Simulation summary

At the DFT-r2SCAN level, the recoil ejection of O from the surface of α-quartz SiO2(0001) with 9.7 F per nm² (O recoil perpendicular to and away from the surface, site 1.87 Å below the outermost atom, 2 O–Si surface bonds, cell area 1.44 nm², 0 K) (remark: not checked against measurements) shows a frozen-geometry removal energy E_rem of neutral O of 9.51 eV.

According to DFT-r2SCAN, an O atom (bonded to 1 In and 3 Zn; 2.71 Å from the defect) at an O vacancy holding one H (charge +1; as H on metal; the missing O was bonded to 2 Ga and 1 Zn; nearest metals Zn at 2.2 Å, Ga at 2.2 Å, Ga at 2.4 Å, Zn at 2.8 Å and Ga at 3.2 Å) in amorphous InGaZnO4 (remark: not checked against measurements; a learned potential made the glass; without the cell's charged background, about 0.2 eV higher per unit of positive charge; with the core hole its sign may differ) has an O 1s binding energy shift in the initial-state approximation, relative to the O mean in the pristine film of 0.31 eV and an O 1s binding energy shift without final-state effects, relative to the same atom in the absence of the defect of -0.02 eV.